O(2×1)/Mo(110) with threefold-hollow adsorption at θ_O = 0.5, N atom (in C9H17N2Zr; bonded to 2 C and Zr, and to Mo of the surface) of reacted ZrCp(NMe2)3 (split into C9H17N2Zr (on Mo and O) and C2H6N (on Mo)), coverage 0.89 × 10¹⁴ cm⁻² by PBEsol ΔSCF on r²SCAN+rVV10 geometries (remark: its lab check passed, but had no case like this; other products may be lower) → E_B(N 1s) (E_F = 0, calibrated to one experimental line) 398.39 eV
gas-phase dissociative ionization e⁻ + ZnMe(SiH3) → ZnMe + SiH3⁺ + 2 e⁻ by CCSD(T)//ωB97X-D3(BJ) (remark: not checked against measurements) → 0 K thermochemical limit for the reaction 11.12 eV
Si occupying W sites at the coincidence-lattice interface of tetragonal WSi2(110) against N-terminated TiN(111), antisite coverage of 1 per 0.71 nm², lattice matching 4:9 (surface cells), θ = 0.2°, ε(TiN) = 1.2%, 0.4% by r2SCAN (remark: this method missed its lab check; an idealized interface, with no sites tried inside the TiN) → change in work of separation per antisite atom from the Rice–Wang model, antisite on the TiN fracture surface, negative for embrittlement -2.33 eV, ΔW_sep/A, antisite atom on the TiN fracture surface -0.53 J/m²
amorphous InGaZnO4 of low density (4.75 g/cm³), O atom (bonded to 2 In and 1 Ga at 1.81 to 2.10 Å), defect-free, quenched sample 6 by HSE06 on r²SCAN geometries (remark: such values missed their lab check; a learned potential made the glass) → C_Q(¹⁷O) 4.62 MHz
4H-CSi, Sc_C defect, 4H phase, off-center Sc_C(h) in the +1 charge state, akin to a vacancy-interstitial complex by r2SCAN → d(Sc–C) for the 2 closest C neighboring Sc or its starting site 2.19 Å, Sc–C stretching force constant for the 2 nearest C atoms among the neighbors of Sc and of its initial site 7.9 eV/Å², d(Sc–Si) for the nearest Si atom among the neighbours of Sc and of its original site 2.24 Å, longitudinal spring constant between scandium and its nearest silicon atom among the neighbors of its relaxed and initial positions 16.8 eV/Å², length of each of the 2nd through 3rd shortest Sc–Si contacts, counting neighbors of Sc and of its unrelaxed position 2.36 Å, longitudinal force constant between Sc and each of the 2nd to 3rd nearest Si atoms neighboring it or its starting site 12.8 eV/Å²
wurtzite GaN with Li on 4.17% of the cation sites and Si on 8.33% of the cation sites, stress-free, one quasi-random Ga42Si4Li2N48 cell by r2SCAN (remark: not checked against measurements) → a-axis lattice parameter 3.165 Å, c lattice parameter 5.145 Å
amorphous AlF3, ligand transfer F* + HCl → Cl* + HF, which hands Cl to a top Al atom (originally bonded to 5 F), 1.39 nm² cell by r²SCAN+rVV10 (remark: one site of one small amorphous model) → length of the newly formed Cl-Al bond in the product 2.08 Å
gaseous Ir(hfac)(cod), name: (1,5-cyclooctadiene)(hexafluoroacetylacetonato)iridium by ωB97M-V without VV10//ωB97X-D3(BJ) (remark: not checked against measurements) → mean static electronic polarisability 29.5 Å^3
an isolated pair of neutral Sr and Mo atoms, lowest electronic state found by scalar-relativistic r²SCAN (remark: the basis may hold a barely bound electron too tightly) → energy difference ΔE between the second-lowest and lowest electronic configurations found at a separation of 0.35 Å 0.71 eV
Au, vacancy-mediated Ru diffusion on the Au sublattice, path: the lowest for long-range travel by RPBE (remark: a rival form or path lies close; the same calculation in PBEsol missed its lab check) → migration volume (positive if pressure raises the barrier) 5.6 Å^3, rate of change of the diffusion barrier with equibiaxial tensile strain in the (111) plane, lowest value over orientations -27 meV/%, biaxial strain sensitivity of the activation energy for migration, (111) plane, tension positive, signed maximum over orientations -21 meV/%, minimum strain derivative of the migration barrier over orientations, uniaxial stress along [100] (tensile strain positive) -58 meV/%, largest (most positive) strain coefficient of the migration energy among orientations, under uniaxial tension along [100] 24 meV/%
rutile TiO2 with 1 Ti replaced by Be and 2 O by F in a supercell of 16 formula units, lowest-energy ordering found, stress-free lattice, symmetry P1, ideal rutile axes chosen so that a ≤ b, single domain, mechanically clamped response at 0 K by PBEsol (remark: the same calculation in r2SCAN+rVV10 missed its lab check; the rutile cell is partly reconstructed; the rutile cell can't hold a distortion that may lower it; undoped rutile TiO2 comes out much too soft) → Tr(ε_static)/3 151, total (electronic + ionic) dielectric constant along a 111, static dielectric constant along b 144, static dielectric constant along c 199
first transition state in the aqueous cleavage of the Si-Si bond of SiH2-SiH2 in the ring SiH2(SiH2)4 (a cluster model of amorphous silicon) by F⁻, 3 further explicit waters, etchant at 1 mol/L, associative path; at this point: Si-F forms by B3LYP-D4/C-PCM → Si(central)–Si(leaving) bond length 2.349 Å, magnitude of the imaginary vibrational frequency 97 1/cm, incipient Si–F bond length 2.155 Å, attack angle relative to the bond to the leaving group 88 degrees
gas-phase reaction Bi(nPr)Cl2 → BiCl2 + nPr by a collision-limit estimate on ωB97M(2)//PBE0-D3(BJ) (remark: not checked against measurements) → upper bound on log10(k∞/s⁻¹) at 200 °C -3.6, upper bound on log10(k∞/s⁻¹) at 300 °C 0.5, upper bound on log10(k∞/s⁻¹) at 400 °C 3.4
Ru [P63/mmc], in uniaxial strain normal to (10-10), lateral lattice held by RPBE (remark: not checked against measurements; in r2SCAN an instability sets in before the peak) → ideal strength under uniaxial strain (first maximum of the true stress) 43.3 GPa, nominal tensile strain at the stress maximum 18 %
gas-phase reaction AlH2(OtBu) → AlH + tBuOH by ωB97M-V//PBE0-D3(BJ) (remark: not checked against measurements) → enthalpy of activation at 298 K (one step) 294.0 kJ/mol, activation Gibbs energy ΔG‡ at 298 K and 1 bar for a single step 292 kJ/mol, activation Gibbs energy ΔG‡ at 500 K and 1 bar for a single step 291 kJ/mol, activation Gibbs energy ΔG‡ at 700 K and 1 bar for a single step 290 kJ/mol
gas-phase dissociative electron attachment e⁻ + 1,3-C4F6 → CF2CFCFCF + F⁻, parent molecule: hexafluoro-1,3-butadiene by B2GP-PLYP-D3(BJ)//ωB97X-D3(BJ) (remark: not checked against measurements) → 0 K thermochemical limit for the reaction 2.08 eV